1. monoclinic HfO2 (P21/c), substitutional Nb on the Hf site next to substitutional Ba on the Hf site (Nb_{Hf}–Ba_{Hf}), charge -2, spin 1/2, about C1 symmetry, nucleus: O with 1 Hf at 1.99 Å, 1 Nb at 1.99 Å and 1 Ba at 2.55 Å, 1.99 Å from the atom with the most spin: r²SCAN on HSE06 geometries (remark: in a test radical the isotropic part was over 25% off the all-electron value) ¹⁷O isotropic hyperfine coupling constant -0.47 MHz, A_dip(¹⁷O) (A∥ = A_iso + 2A_dip) -5.02 MHz